DFT results

Crystal & System & Functional & Remark & Result \\
\hline
bare m-HfO$_{2}$($\bar{1}$11) surface & ordered monolayer of the thiol C4H10S (R-SH → RS* + H*, R = butyl, H* on a surface anion) & optB88-vdW on rev-vdW-DF2 geometries & not checked against measurements; a small difference, which magnifies errors; at one density or more, protons moved, so the layer isn't quite the equation's product & reaction energy per additional molecule as coverage goes from 2.29 to 4.58 nm⁻² (negative if favourable) -1.2 eV \\
clean Co(0001) & inhibitor layer of (dimethylamino)trimethylsilane (bound by SiMe3(NMe2) → SiC5H14N* + ½ H2), 1.47 nm² cell & RPBE//r2SCAN+rVV10 & r2SCAN+rVV10 missed its lab check on layers' densities and losses & reaction energy per molecule for raising the grafting density from 0 to 0.7 nm⁻² 1.02 eV; reaction energy per molecule for raising the grafting density from 0.7 to 1.4 nm⁻² 1.36 eV; reaction energy per molecule for raising the grafting density from 1.4 to 2 nm⁻² 1.55 eV; reaction energy per molecule for raising the grafting density from 2 to 2.7 nm⁻² 3.17 eV \\
bare TiN(100) & ordered monolayer of the phosphonic acid C10H6F17O3P (R-PO(OH)2 → RPO3H* + ½ H2, R = 1H,1H,2H,2H-perfluorodecyl) & optB88-vdW on rev-vdW-DF2 geometries & not checked against measurements; a small difference, which magnifies errors & reaction energy per additional molecule as coverage goes from 2.80 to 3.20 nm⁻² (negative if favourable) -6.7 eV; reaction energy per additional molecule as coverage goes from 3.20 to 3.74 nm⁻² (negative if favourable) -3.7 eV \\
clean Ru(0001) & inhibitor layer of diethyl disulfide (bound by Et2S2 → 2 C2H5S*), 1.57 nm² cell & rev-vdW-DF2//r2SCAN+rVV10 & r2SCAN+rVV10 missed its lab check on layers' densities and losses & reaction energy per molecule for raising the grafting density from 0 to 0.6 nm⁻² -4.95 eV; reaction energy per molecule for raising the grafting density from 0.6 to 1.3 nm⁻² -4.66 eV; reaction energy per molecule for raising the grafting density from 1.3 to 1.9 nm⁻² -4.53 eV; reaction energy per molecule for raising the grafting density from 1.9 to 2.5 nm⁻² -3.72 eV; reaction energy per molecule for raising the grafting density from 2.5 to 3.2 nm⁻² -1.92 eV \\